{"formula": "dried amorphous SiO2, with strained, exposed Si and 1.4 free OH per nm²", "case": "Si atom (bonded to 3 H and N; one of 3 alike) of intact adsorbed trisilylamine, coverage 0.69 per nm²", "xc": "r2SCAN on r2SCAN+rVV10 geometries", "remark": "one small patch, and a learned potential made the glass; the surface is metastable, as it has a lower form; at best metastable, as a reacted form is lower", "atoms-in-molecules (AIM) charge on Si in the ground state [e]": 2.70, "net Bader charge of the core-ionized silicon atom, core-hole charge included [e]": 1.93, "screening electrons gained by the adsorbate with the core hole (Bader count, which overstates charge transfer)": 0.13, "difference between the highest and lowest initial-state Si 2p3/2 shifts of like atoms [eV]": 0.05}
{"formula": "dimerized Si(100) (2×1) with a monolayer of H, one on each dimer atom", "case": "surface Si atom (bonded to H and 2 Si, and to F of the adsorbate; 0.1 Å above the adsorbate-free surface's top heavy atom) beside reacted hexafluorobutadiene (split into C4F5 (on Si) and F (on Si)), adsorbed at a surface density of 0.85 × 10¹⁴ per cm²", "xc": "r2SCAN on r2SCAN+rVV10 geometries", "remark": "other products may be lower", "atoms-in-molecules (AIM) charge on Si in the ground state [e]": 1.43, "net Bader charge of the core-ionized silicon atom, core-hole charge included [e]": 0.45}